Simulation summary

Cu3In2Sn3 in R-3m, on the lattice of Ag3In2Sn3 | r2SCAN (remark: doubtful) | density of states within about 0.2 eV of the Fermi level: 0.348 states/eV per atom
TaMoCN in P3m1, +1% biaxial strain in the (0001) plane | PBEsol | calculated band gap: 0.0 eV
Zr4MoN4 in I4/m | PET-OMAD-S (machine-learned potential) | volume: 12 Å³ per atom
Ta2WB6 in R-3m, -1% uniaxial strain along [11-20] | PBEsol | density of states within about 0.2 eV of the Fermi level: 0.365 states/eV per atom | energy relative to the unstrained cell: 1.432 meV/atom | uniaxial stress, positive in tension: -5.103 GPa
Fr9SbP2 in Immm | mBEEF | calculated smallest direct gap: 0.856 eV
V4GaC2As in P-6m2 | PBEsol | elastic constant C33: 329.6 GPa | elastic constant C44: 168.9 GPa | Poisson's ratio (Hill average): 0.233 | longitudinal speed of sound in a polycrystal: 7.495 km/s | transverse speed of sound in a polycrystal: 4.423 km/s | elastic Debye temperature: 645.0 K
LaNiBi2 in P4/nmm | MACE-MPA-0 (machine-learned potential) | energy of formation: -0.6 eV per atom
LaNi2AsN in Cmcm | WC | density of states within about 0.2 eV of the Fermi level: 0.715 states/eV per atom
ordered Sc0.5Ga0.5N in P-3m1, on the lattice of InGaN2 | r2SCAN | hole mass (harmonic mean over directions): 0.588 m_e | median energy of the optical transitions: 5.564 eV
FeNi9Zn2 in P4/mmm | PET-OMat-S (machine-learned potential) | bulk modulus: 177 GPa
Ga3Te4 in C2/m | PBEsol | volume: 27 Å³ per atom
Au6InSb in I4/mmm | SevenNet-0 (machine-learned potential) | volume: 20 Å³ per atom
AgAuS2 in C2/m | rev-vdW-DF2 | lowest optical phonon at the zone centre (negative if imaginary): 45.92 cm⁻¹ | reflectance at 589 nm: 47.05 % | refractive index at 589 nm: 2.642 | extinction coefficient at 589 nm: 2.587 | refractive index at 193 nm: 1.492 | extinction coefficient at 193 nm: 1.911
Ca2Co2O5 in Cc | PBE+U | lattice constant a: 15.88 Å | lattice constant b: 5.572 Å | lattice constant c: 5.353 Å | β of the conventional cell: 109.7 °
Pb3CdS2Se2 in R3m | HSE06 | volume: 26 Å³ per atom
TaNiAgAl in F-43m | PBEsol | energy of formation: 0.0 eV per atom